First-principles data

With r²SCAN+SOC, we obtain for TaNb6C7 [#166] a N(E) within ~0.4 eV of EF of 0.354 states/eV per atom.

Calculations on Hf3ZrTa2N6 [C2] (+1.2% uniaxial strain along [001]) with PBE yield a N(E) within ~0.4 eV of EF of 0.345 states/eV per atom, a strain energy of 1.844 meV per atom and a σ (uniaxial, tension positive) of 4.169 GPa.